First-principles data

Formula, Method, Remark, p-type Schottky barrier [eV]
"film of largely disordered AlMg on amorphous HfO₂, with 4.5 O/nm² at the interface", r2SCAN with HSE06 band edges, a learned potential made the glass; doubtful, 4.77